Simulation summary

r2SCAN+rVV10 gives the reaction O(surface) + 1/2 S2(g) → S(surface) + 1/2 O2(g) on initially bare tetragonal SrTiO3(001), SrO-ended, after replacing 0.8 O per nm² by S (1.21 nm² supercell) (remark: not checked against measurements) an average ΔE of reaction over the coverage range from zero to the present coverage of 0.31 eV.
RPBE//rev-vdW-DF2 gives CH3CH(CH3)OH* → CH3CH(CH2)OH* + H* on Ru(0001) precovered with 2.9 PF3/nm² (supercell area of 1.02 nm²) a reaction barrier measured from the adsorbed reactant of 0.97 eV and a ΔΔE_TS (covered − clean, each vs. gas phase) of 0.10 eV.